DFT results

Formula & Space group & System & Functional & Remark & Result \\
\hline
4H-SiC & P6$_3$mc & Cl-on-C substitution adjacent to a Si vacancy, 4H polytype, charge 0, spin 1/2, on the hexagonal site of C and the quasi-cubic site of Si, about C1 symmetry, nucleus: Cl with 3 Si at 2.26 to 2.28 Å, part of the defect, 3.02 Å from the atom with the most spin & PBEsol on HSE06 geometries & - & C$_Q$(³⁵Cl) 15.9 MHz; ∫(ρ↑ − ρ↓) dV over the atom's Voronoi cell 0.014 electrons \\
near-interface oxygen vacancy in a-HfO$_2$/a-InGaZnO$_4$ & - & 0.1 Å into the amorphous InGaZnO4 from interface 2, total charge +2, reaction: H in the O vacancy + H on a nearby anion → the vacancy + H2 & r²SCAN & one path at one site in one model; the reactants have a lower arrangement; only H's modes are counted; not checked against measurements & ZPE(TS) − ZPE(initial state), H isotope -0.078 eV; zero-point energy contribution to the forward reaction barrier for deuterium -0.055 eV; zero-point contribution to the barrier of the back reaction with hydrogen -0.039 eV; zero-point correction to the reverse barrier with deuterium -0.028 eV; zero-point energy contribution to ΔE of reaction, with hydrogen -0.039 eV; reaction-energy shift from zero-point motion for ²H -0.027 eV \\
single-layer NbOBr$_2$ with the NbOI$_2$-type structure & - & relaxed from a polar start & r²SCAN & the same calculation in r2SCAN+rVV10 missed its lab check & polar displacement of the metals along the metal-oxygen chain axis 0.129 Å \\
bare W(110) vs. a-SiO$_2$ (4.1 OH/nm²) & - & initial uptake of tricarbonyl(trimethylenemethane)ruthenium after the inhibitor trimethoxy(propyl)silane (100 Pa; a full layer wherever it stays), precursor at 10 Pa & transition-state theory on optB88-vdW//r2SCAN+rVV10 (no better than guessing on published processes) & r2SCAN+rVV10 missed its lab check on sticking probabilities; first steps on ideal surfaces, not a film's selectivity; one patch of a glass that a learned potential made; the reference surface relaxed to a lower form; the slab has a lower form; this approach missed its lab check on selectivity & log10[uptake rate on W(110) / uptake rate on SiO$_2$] at 150 °C -14.1 \\